First-principles data

Calculations on an O atom (bonded to 3 In and 1 Zn; 3.51 Å from the defect) at an O vacancy holding two H (charge 0; as two H on metals; the missing O was bonded to 1 In and 2 Ga; nearest metals Ga at 2.0 Å, Ga at 2.0 Å, In at 2.4 Å, Zn at 2.9 Å and Zn at 3.0 Å) in am-InGaZnO4 with DFT (r2SCAN) (remark: not checked against measurements; a learned potential made the glass; with the core hole its sign may differ) yield an initial-state O 1s core-level binding energy shift relative to the O average in the defect-free film of -0.17 eV and an initial-state O 1s core-level shift (CLS) from the same atom's binding energy in the pristine structure of 0.11 eV.